compound & space group & case & method & result & observed \\
\hline
Sr7Mg5Cd12As16 & P-3m1 & - & r²SCAN+rVV10 & mass per unit volume 5.48 g/cc; energy above the lowest-energy combination of other phases 17 meV per atom; cohesive energy (E_coh) 3.00 eV atom⁻¹ & - \\
Ti4Fe5Sb4 & P-43m & - & r²SCAN & atomic volume 16.6 Å³/atom & - \\
strontium copper oxide (Sr4CuO6) & C2/c & - & HSE06 & calculated energy band gap 1.24 eV & - \\
rubidium vanadium selenide (Rb3VSe4) & Pnma & - & HSE06 & calculated energy band gap 2.21 eV & - \\
Ba2LaZr3AsO8 & P4/nmm & - & r²SCAN & magnetic moment 0.00 μB per atom & - \\
V8Si8As7Te & P4mm & - & revTPSS & formation energy -0.53 eV atom⁻¹ & - \\
FeRh2Cu intermetallic & Fm-3m & (331) slab & r²SCAN & E_surf 2.28 J m⁻² & - \\
W3MoC4 & Imm2 & - & r²SCAN & mass per unit volume 13.88 g/cc; energy above the lowest-energy combination of other phases 1 meV per atom; cohesive energy (E_coh) 7.67 eV atom⁻¹; total DOS at the Fermi energy 0.15 per eV per atom & - \\
Au18Al17AsS36 & P-3m1 & - & B3LYP & formation energy -0.88 eV atom⁻¹ & - \\
sodium magnesium aluminum hydride (NaMgAlH6) & P-31c & - & r²SCAN & bulk modulus 33 GPa & - \\
barium tungsten nitride (Ba3WN4) & Pbca & - & r²SCAN & elastic shear modulus 21 GPa; Young's modulus (Y) 56 GPa & - \\
scandium zirconium carbide (Sc3Zr6C8) & P-3m1 & - & r²SCAN & elastic shear modulus 86 GPa; Young's modulus (Y) 217 GPa & - \\
NaSr2Co8Al6Si2 & P4/mmm & - & r²SCAN & atomic volume 16.4 Å³/atom & - \\
NbV2S4 & P21/m & - & r²SCAN & maximum magnetic moment on an individual atom 1.72 Bohr magnetons; saturation magnetic polarisation J_s 0.00 T; magnitude of the spin polarisation of the Fermi-level density of states 0.00 %; magnetic energy difference ΔE = E_other − E_FM (lowest-energy other order) -125 meV per magnetic atom & - \\
PtTl2 & I4/mcm & (301) surface & r²SCAN+rVV10 & work function 3.83 eV & - \\
Lu2Si2O7 & Fd-3m & interstitial Cu & the study of a defect (r²SCAN, against HSE06's band edges) & ΔE_f of the defect at midgap under optimal growth conditions for its formation 5.50 eV; E_f(Cu_i) at E_F = E_VBM + E_g/2 with μ_Cu at its elemental value 5.50 eV & - \\
tungsten aluminum silicide (WAlSi) & Fdd2 & - & r²SCAN & magnetic moment 0.00 μB per atom & - \\
actinium arsenide (AcAs) & Fm-3m & - & r²SCAN & atomic volume 33.4 Å³/atom & - \\
MgZnHfO4 & P4122 & - & HSE06 & calculated energy band gap 5.33 eV & - \\
Co2IrPd7 intermetallic & P4/mmm & - & r²SCAN & atomic volume 14.2 Å³/atom & - \\
MgBe3Te4 & P-4m2 & - & r²SCAN+rVV10 & formation energy -0.56 eV atom⁻¹ & - \\
NaGdCu8Mg2Si4Te4Se12 & Pm & - & HSE06 & calculated energy band gap 1.64 eV & - \\
scandium titanium nitride (ScTi5N4) & C2/m & - & r²SCAN & elastic shear modulus 133 GPa; Young's modulus (Y) 329 GPa & - \\
strontium yttrium sulfide (Sr2YS3) & P-3m1 & - & r²SCAN+rVV10 & atomic volume 24.6 Å³/atom & - \\
indium rhodium oxide (In2Rh2O7) & Fd-3m & (111) slab, slab: large & r²SCAN & r2SCAN-calculated oxygen adsorption energy ΔE_O 2.14 eV; OOH adsorption energy (r2SCAN) 3.13 eV; atomic oxygen adsorption energy minus OOH adsorption energy from the r²SCAN meta-GGA -0.99 eV & - \\
lithium calcium ruthenium silicide (Li2CaRuSi) & P4/nmm & - & r²SCAN & mass per unit volume 2.86 g/cc; energy above the lowest-energy combination of other phases 41 meV per atom; cohesive energy (E_coh) 3.63 eV atom⁻¹; total DOS at the Fermi energy 0.52 per eV per atom & - \\
terbium chromium silicide (TbCrSi) & P4/nmm & - & r²SCAN & mass per unit volume 6.67 g/cc; energy above the lowest-energy combination of other phases 18 meV per atom; total DOS at the Fermi energy 0.28 per eV per atom & - \\
magnesium antimonide & P-3m1 & spin polarisation off & r²SCAN+rVV10 & mass per unit volume 4.05 g/cc; cohesive energy (E_coh) 2.69 eV atom⁻¹ & Mg3Sb2 (P-3m1): density 3.99 g/cm³ \\
molybdenum selenide (Mo7Se8) & P-1 & - & r²SCAN & formation energy -0.55 eV atom⁻¹ & - \\
Rb3Ag11Cd10 intermetallic & P-6 & - & r²SCAN+rVV10 & mass per unit volume 6.43 g/cc; energy above the lowest-energy combination of other phases 35 meV per atom; cohesive energy (E_coh) 2.14 eV atom⁻¹; total DOS at the Fermi energy 0.33 per eV per atom & - \\
Sr27OTe26 & Fm-3m & spin polarisation off & r²SCAN & atomic volume 36.9 Å³/atom & - \\
NbNi4Bi intermetallic & P4/nmm & - & r²SCAN & magnetic moment 0.00 μB per atom & - \\